compound & space group & method & remark & hole mass in the heaviest direction [mₑ] \\
\hline
CaSnF$_6$ & P2$_1$/c, monoclinic & r²SCAN & or more & 50 \\